Simulation summary

r2SCAN+rVV10 run on Ga2Se5 (C2/m) finished: exfoliation energy per unit area = 17.8 meV Å⁻²
r2SCAN+rVV10 run on O9Te4 (R-3) finished: exfoliation energy per unit area = 31.7 meV Å⁻²
r2SCAN+rVV10 run on S4Sn3 (R-3m) finished: exfoliation energy per unit area = 19.7 meV Å⁻², exfoliation energy per unit area without the van der Waals term = 4.98 meV Å⁻²
r2SCAN+D4 run on SbTeSe4 (P2/m) finished: exfoliation energy per unit area = 18.4 meV Å⁻², exfoliation energy per unit area without the van der Waals term = 6.61 meV Å⁻²
vdW-DF3-opt2 run on As2Bi4Se3 (P-3m1) finished: exfoliation energy per unit area = 22.5 meV Å⁻²
vdW-DF3-opt2 run on PbTe2 (P-3m1) finished: exfoliation energy per unit area = 49.2 meV Å⁻²
r2SCAN+D4 run on TaBSe (R-3m) finished: exfoliation energy per unit area = 19.7 meV Å⁻², exfoliation energy per unit area without the van der Waals term = 4.69 meV Å⁻²
vdW-DF3-opt2 run on Ta2Te (P4/nmm) finished: exfoliation energy per unit area = 32.3 meV Å⁻²